Simulation summary

RbGe2Br3Cl2 in Ama2 / r²SCAN+rVV10 / crystallographic density D_x: 3.64 g/cm^3 / E_coh: 3.07 eV atom⁻¹
KCrO2 (potassium chromite) in R3m / PBE / crystallographic density D_x: 4.15 g/cm^3 / E_hull (compound itself excluded from the hull): 62 meV/atom / E_coh: 4.53 eV atom⁻¹
rubidium potassium copper fluoride (RbKCu2F6) in P4/nbm / r2SCAN / crystallographic density D_x: 4.43 g/cm^3 / E_hull (compound itself excluded from the hull): 0 meV/atom / E_coh: 3.85 eV atom⁻¹
GdTaC2 in R-3m / r2SCAN / crystallographic density D_x: 11.24 g/cm^3 / E_hull (compound itself excluded from the hull): -10 meV/atom / E_coh: 7.34 eV atom⁻¹ / DOS(E_F): 0.17 per eV per atom
USeS in Immm / r2SCAN / crystallographic density D_x: 8.13 g/cm^3 / E_coh: 5.32 eV atom⁻¹ / DOS(E_F): 0.525 per eV per atom
lithium neodymium oxide (LiNdO2) in R-3m / r2SCAN / crystallographic density D_x: 5.55 g/cm^3 / E_hull (compound itself excluded from the hull): 190 meV/atom
chromium rhenium boride (Cr2ReB) in Cmcm / r2SCAN / crystallographic density D_x: 11.82 g/cm^3 / E_hull (compound itself excluded from the hull): 29 meV/atom / E_coh: 5.36 eV atom⁻¹ / DOS(E_F): 0.74 per eV per atom
Na4SnS4 (sodium tetrathiostannate) in P-421c / r2SCAN / crystallographic density D_x: 2.64 g/cm^3 / E_hull (compound itself excluded from the hull): -32 meV/atom / E_coh: 3.30 eV atom⁻¹ [experimental value: density = 2.637 g/cm³ (tetragonal, calculated from the measured cell, X-ray)]
BaPr3O4N in Cmc21 / PBE / crystallographic density D_x: 6.43 g/cm^3 / E_hull (compound itself excluded from the hull): 27 meV/atom
FeAl in P4/mmm / r2SCAN / crystallographic density D_x: 5.45 g/cm^3 / E_hull (compound itself excluded from the hull): 44 meV/atom / E_coh: 4.33 eV atom⁻¹ / DOS(E_F): 0.50 per eV per atom [experimental value: FeAl (Pm-3m): density = 5.6 g/cm³]
thallium tin fluoride (Tl2SnF6) in P-3m1 / PBE / crystallographic density D_x: 6.42 g/cm^3 / E_hull (compound itself excluded from the hull): -93 meV/atom / E_coh: 3.82 eV atom⁻¹
potassium copper telluride (KCuTe2) in Cccm / r2SCAN / crystallographic density D_x: 5.07 g/cm^3 / E_hull (compound itself excluded from the hull): 52 meV/atom / E_coh: 2.86 eV atom⁻¹
osmium tungsten molybdenum chloride (Os2WMo2Cl15) in R32 / r²SCAN+U+rVV10 / crystallographic density D_x: 4.45 g/cm^3 / E_hull (compound itself excluded from the hull): 55 meV/atom
barium strontium tungsten oxide (Ba2SrWO6) in R-3 / r2SCAN / crystallographic density D_x: 6.73 g/cm^3 / E_hull (compound itself excluded from the hull): -36 meV/atom / E_coh: 6.08 eV atom⁻¹
Fe-Co-Rh compound Fe2CoRh in P4/mmm / PBE / crystallographic density D_x: 8.97 g/cm^3 / E_hull (compound itself excluded from the hull): 45 meV/atom / E_coh: 5.16 eV atom⁻¹ / DOS(E_F): 0.96 per eV per atom
nickel telluride (Ni2Te) in R-3m / r²SCAN+rVV10 / crystallographic density D_x: 7.79 g/cm^3 / DOS(E_F): 0.594 per eV per atom
barium strontium mercury oxide (BaSrHg2O4) in R-3m / r2SCAN / crystallographic density D_x: 6.52 g/cm^3 / E_hull (compound itself excluded from the hull): 14 meV/atom / E_coh: 3.82 eV atom⁻¹
ZrS2 (zirconium(IV) sulfide) in Pnma / r2SCAN / crystallographic density D_x: 4.73 g/cm^3 / E_coh: 5.50 eV atom⁻¹ [experimental value: ZrS2 (P-3m1): density = 3.82 g/cm³ (pycnometry), cohesive energy = 5.98 eV per atom (heats of formation)]
LiScS2 in R-3m / PBE / crystallographic density D_x: 2.68 g/cm^3 / E_hull (compound itself excluded from the hull): -71 meV/atom / E_coh: 4.75 eV atom⁻¹
KHP2O6 in P1 / r2SCAN / crystallographic density D_x: 2.37 g/cm^3 / E_coh: 4.88 eV atom⁻¹
Be2(SO4)F2 in I-42d / PBE / crystallographic density D_x: 2.21 g/cm^3 / E_hull (compound itself excluded from the hull): 0 meV/atom / E_coh: 5.11 eV atom⁻¹
Y-Sc-Hf compound YSc2Hf6 in C2/m, spin polarization neglected / r2SCAN / crystallographic density D_x: 9.77 g/cm^3 / E_coh: 5.54 eV atom⁻¹ / DOS(E_F): 0.848 per eV per atom
GeSi2O6 in P43212 / r2SCAN / crystallographic density D_x: 2.90 g/cm^3 / E_hull (compound itself excluded from the hull): 36 meV/atom / E_coh: 5.95 eV atom⁻¹
thallium palladium fluoride (TlPdF3) in Fd-3m / r2SCAN / crystallographic density D_x: 6.92 g/cm^3 / E_hull (compound itself excluded from the hull): 97 meV/atom / E_coh: 3.35 eV atom⁻¹ [experimental value: TlPdF3 (perovskite, Pm-3m): density = 7.67 g/cm³ (X-ray)]